First-principles data

bare TiN(100) surface, surface Ti atom (bonded to 5 N, and to Co of the adsorbate; 0.1 Å below the adsorbate-free surface's top heavy atom) beside intact adsorbed CoCp(CO)2, surface coverage 0.86 nm⁻² by r2SCAN+rVV10 (remark: partly dissociated, with a bond stretched by over 18%) -> shortest bond length Ti-N 2.04 Å, longest bond length Ti-N 2.18 Å, bond length Ti-Co (to the adsorbate) 2.69 Å